First-principles data

Q: What does r2SCAN give for Sn-119 Mossbauer data on monoclinic potassium neptunium tin chloride K2NpSnCl8 [P2/m]?
A: The isomer shift against CaSnO3 or SnO2 (Sn) is 4.27 mm/s, the quadrupole splitting (Sn) is 1.57 mm/s, the field gradient Vzz (Sn) is -18.8 ×10²¹ V/m² and the field gradient's asymmetry (Sn) is 0.21.

Q: What does r2SCAN give for Heusler Ru2MnGe?
A: The interband ε2 (0.5 eV) is 25, the interband ε2 (0.75 eV) is 20, the interband ε2 (1 eV) is 19, the interband ε2 (1.25 eV) is 20, the interband ε2 (1.5 eV) is 21 and the interband ε2 (2 eV) is 25.